Calculated properties

| Compound | Case | Theory | Remark | Net Co growth per cycle (300 °C) [atoms/nm²] | Net Co growth per cycle (400 °C) [atoms/nm²] |
|---|---|---|---|---|---|
| thermal ALD of Co on Co(0001) from Co(EtCp)2 and O₂ | doses: 10 Pa for 2 s then 100 Pa for 10 s, with 5 s purges | a mean-field microkinetic model on optB88-vdW//rev-vdW-DF2 (worse than guessing on published processes) | this model missed its lab check; the growth of metal is probably false, as such processes give oxides; the model has no sink for the precursor's carbon, so any that stays limits growth; saturation is unsure, as dense layers rebuild the surface; self-limited growth | 1.4 | 1.4 |